Computed values

* wurtzite HgS (P63mc): r2SCAN meta-GGA (remark: doubtful: it includes the strain energy of another functional's geometry) E − E(P3221) 19.22 meV atom⁻¹